Compound  Space group  System  Theory  Electron affinity (EA) [eV]
Sn₂O₃  R3̄, no. 148  2D sheet, 1-layer slab  rVV10  2.92